## monoclinic CuPt$_{2}$Se$_{4}$ in P2/m
r²SCAN+rVV10 results
formation energy from the elements: -0.37 eV atom⁻¹